At the ωB97X-D3(BJ) level, gaseous LaH⁻ (doublet, anion of: lanthanum monohydride) shows a La-H distance of 2.205 Å.
According to ωB97X-D3(BJ), gaseous LaH2(NH2)⁻ (doublet, anion of: amidodihydridolanthanum) has a La-H distance (center to ligand) of 2.225 Å, a La-N distance of 2.320 Å, a H-La-H angle of 112 degrees and a H-La-N angle of 108 degrees.
According to ωB97X-D3(BJ), gaseous LaH(vinyl)2⁻ (doublet, anion of: hydridodivinyllanthanum) has a La-H distance (center to ligand) of 2.217 Å, a La-C distance (center to ligand) of 2.501 Å, a C-La-C angle of 107 degrees and a C-La-H angle of 110 degrees.